Computed values

gaseous Mo(O)EtCl, name: chloro(ethyl)oxomolybdenum
functional: CCSD(T)//ωB97X-D3(BJ)
remark: not checked against measurements
anion vertical detachment energy (the anion is rearranged): 2.34 eV

gaseous ZnMeF, name: fluoro(methyl)zinc
functional: PBE0-D3(BJ)//ωB97X-D3(BJ)
remark: not checked against measurements; the ion is at best metastable
anion vertical detachment energy: 0.93 eV